Simulation summary

Al6N5 (space group P3m1); r²SCAN; E_f: -1.36 eV per atom